r2SCAN+rVV10 gives Bi2 Cl1 S1 (space group No. 166) an atomic volume of 31 Å3/atom.
r2SCAN predicts that Ag1 Fe1 Se2 (space group No. 33) has a calculated Eg (direct) of 0.80 eV.
LDA against the same mixture gives Co3 La1 Ni2 (space group No. 191) (compare: mixture) a formation energy with respect to competing phases (LDA) of 83 meV/atom.
AFQMC on cohesion (against r2SCAN) predicts that Ba1 Mg2 O3 (space group No. 71) has an auxiliary-field quantum Monte Carlo correction to the cohesive energy of -0.07 eV/atom.
r2SCAN predicts that La1 O6 Ta1 Ti1 (space group No. 33) has a ρ_calc of 6.80 g/cc, a formation energy ΔEcp relative to the most competing phases of -20 meV/atom and a cohesion energy of 7.21 eV/atom.
r2SCAN gives TlBa2Ca2Cu3O9 (space group P4/mmm) a formation energy of -1.9 eV/atom.
HSE06 gives Au1 Br1 O1 (space group No. 67) a calculated energy band gap of 1.4 eV.
r2SCAN gives B6As (space group R-3m) a ρ_calc of 3.59 g/cc and a cohesion energy of 5.93 eV/atom. As measured, it has a density of 3.58 g/cm³ (rhombohedral).